We ran transition-state theory on HSE06-D3(BJ)//r2SCAN+rVV10 on the reaction N-H* + SiMe2(NMe2)2 → N-SiMe2(NMe2)* + HNMe2 (SiMe2(NMe2)2 = bis(dimethylamino)dimethylsilane) on amorphous Si$_{3}$N$_{4}$ with surface densities of 4.3 NH$_{2}$ and 4.3 NH per nm² (1.16 nm² cell, gas at 10 Pa) (remark: not checked against measurements; its edge-sharing tetrahedra may be unusually reactive; one patch of a glass that a learned potential made; the slab has a lower form) and found that its log10 of the rate constant of desorption of the gaseous product in s⁻¹ (250 °C) is 12.6.

When the reaction O-H* + AlH3(NMe3) → O-AlH2(NMe3)* + H2 (AlH3(NMe3) = trihydrido(trimethylamine)aluminium) on methyl-functionalized amorphous SiO$_{2}$ (model of SiOCH) with 2.8 Si-CH$_{3}$/nm² and 1.4 OH/nm² (1.45 nm² cell, gas at 10 Pa) is calculated with transition-state theory on HSE06-D3(BJ)//r2SCAN+rVV10 (remark: not checked against measurements; one patch of a glass that a learned potential made; the slab may have a lower form), the log10 of the rate constant of desorption of the gaseous product in s⁻¹ (250 °C) is 13.0.

We ran transition-state theory on ωB97M-V//r2SCAN+rVV10 on the reaction Ru(chd)(CO)3 → Ru(chd)(CO)2* + CO (Ru(chd)(CO)3 = tricarbonyl(1,3-cyclohexadiene)ruthenium) on H-passivated Si(100)-2×1 with each dimer atom bonded to one H (1.18 nm² cell, gas at 10 Pa) (remark: not checked against measurements) and found that its log10 of the rate constant of desorption of the gaseous product in s⁻¹ (250 °C) is 12.8.